DFT results

According to HSE06 (partly with r2SCAN force constants) + T-matrix and Boltzmann transport, iron replacing germanium (Fe_{Ge}) in zinc-blende Ge₀.₅Si₀.₅ (ordered approximant, 1×10²⁶ neutral defects/m³) (remark: the same calculation in r2SCAN missed its lab check; from a small supercell, whose images affect the defect strongly; the real, disordered material conducts heat much less well) has a lattice thermal conductivity κL at 300 K for a boundary mean free path of 20 nm of 9.23 W/m-K, a lattice thermal conductivity κL at 300 K for a boundary mean free path of 100 nm of 22.2 W/m-K and a lattice thermal conductivity κL at 300 K for a boundary mean free path of 1000 nm of 46.6 W/m-K.
According to PBEsol (partly with r2SCAN force constants) + T-matrix and Boltzmann transport, interstitial B in C (space group Fd-3m) (charge +1, no free-carrier scattering) (remark: the same calculation in r2SCAN missed its lab check on dopants that give free carriers; from a small supercell, whose images affect the defect strongly) has a lattice thermal conductivity κL (300 K, 1e17 defects/cm³) of 2290 W/m-K, a lattice thermal conductivity at 300 K for a defect concentration of 1 × 10¹⁸ cm⁻³ of 2130 W/m-K, a lattice thermal conductivity κl (300 K, 1e19 defects/cm³) of 1410 W/m-K and a phonon thermal conductivity at 300 K and a defect density of 1 × 10²⁰ cm⁻³ of 555 W/m-K.
According to HSE06 (partly with r2SCAN force constants) + T-matrix and Boltzmann transport, interstitial O in 4H-SiC (space group P63mc) (4H polytype, charge -2, no free-carrier scattering, averaged over directions) (remark: the same calculation in r2SCAN missed its lab check on dopants that give free carriers; the defect's scattering is probably a little low) has a lattice thermal conductivity κL (300 K, 1e17 defects/cm³) of 471 W/m-K, a lattice thermal conductivity at 300 K for a defect concentration of 1 × 10¹⁸ cm⁻³ of 467 W/m-K, a lattice thermal conductivity κl (300 K, 1e19 defects/cm³) of 431 W/m-K, a phonon thermal conductivity at 300 K and a defect density of 1 × 10²⁰ cm⁻³ of 287 W/m-K and a lattice thermal conductivity at 300 K for a defect concentration of 1 × 10²¹ cm⁻³ of 120 W/m-K.
At the PBEsol (partly with r2SCAN force constants) + T-matrix and Boltzmann transport level, a substitutional ruthenium dopant (Ru_{Ge}) in Ge (neutral point defects, number density 1·10²⁰ cm⁻³) (remark: the same calculation in r2SCAN missed its lab check; from a small supercell, whose images affect the defect strongly; the host's gap nearly or wholly closes in this functional; sensitive to a small gap between the defect's levels) shows a lattice thermal conductivity κL at 300 K for a boundary mean free path of 20 nm of 6.04 W/m-K, a lattice thermal conductivity κL at 300 K for a boundary mean free path of 100 nm of 11.7 W/m-K and a lattice thermal conductivity κL at 300 K for a boundary mean free path of 1000 nm of 21.2 W/m-K.
According to PBEsol (partly with r2SCAN force constants) + T-matrix and Boltzmann transport, antimony replacing arsenic (Sb_{As}) in AlAs (neutral charge state) (remark: the same calculation in r2SCAN missed its lab check) has a lattice thermal conductivity κL (300 K, 1e17 defects/cm³) of 70.5 W/m-K, a lattice thermal conductivity at 300 K for a defect concentration of 1 × 10¹⁸ cm⁻³ of 69.8 W/m-K, a lattice thermal conductivity κl (300 K, 1e19 defects/cm³) of 64.3 W/m-K, a phonon thermal conductivity at 300 K and a defect density of 1 × 10²⁰ cm⁻³ of 42.3 W/m-K and a lattice thermal conductivity at 300 K for a defect concentration of 1 × 10²¹ cm⁻³ of 18.2 W/m-K.
According to PBEsol (partly with r2SCAN force constants) + T-matrix and Boltzmann transport, phosphorus replacing zinc (P_{Zn}) in ZnInGaO₄ (space group R3m, No. 160) (ordered structure, charge state +3, phonon-carrier scattering neglected, defect concentration 1×10²⁰ cm⁻³, directionally averaged) (remark: the same calculation in r2SCAN missed its lab check on dopants that give free carriers; the defect's scattering is probably a little low; the real, disordered material conducts heat much less well) has a lattice thermal conductivity κL at 300 K for a boundary mean free path of 20 nm of 4.11 W/m-K, a lattice thermal conductivity κL at 300 K for a boundary mean free path of 100 nm of 6.48 W/m-K and a lattice thermal conductivity κL at 300 K for a boundary mean free path of 1000 nm of 10.8 W/m-K.
At the HSE06 (partly with r2SCAN force constants) + T-matrix and Boltzmann transport level, As on Ga's site in wurtzite GaN (space group P63mc) (neutral, 1e20 defects/cm³, averaged over directions) (remark: the same calculation in r2SCAN missed its lab check) shows a lattice thermal conductivity κL at 300 K for a boundary mean free path of 20 nm of 16.3 W/m-K, a lattice thermal conductivity κL at 300 K for a boundary mean free path of 100 nm of 34.6 W/m-K and a lattice thermal conductivity κL at 300 K for a boundary mean free path of 1000 nm of 63.5 W/m-K.
According to PBEsol (partly with r2SCAN force constants) + T-matrix and Boltzmann transport, germanium replacing indium (Ge_{In}) in bixbyite In₂O₃ (space group Ia3̄, No. 206) (S₆ site of the In sublattice, net charge +1, 1x10^20 defects per cm^3, ignoring scattering by free electrons and holes) (remark: the same calculation in r2SCAN missed its lab check on dopants that give free carriers; the defect's scattering is probably a little low) has a lattice thermal conductivity κL at 300 K for a boundary mean free path of 20 nm of 3.47 W/m-K, a lattice thermal conductivity κL at 300 K for a boundary mean free path of 100 nm of 5.80 W/m-K and a lattice thermal conductivity κL at 300 K for a boundary mean free path of 1000 nm of 9.76 W/m-K.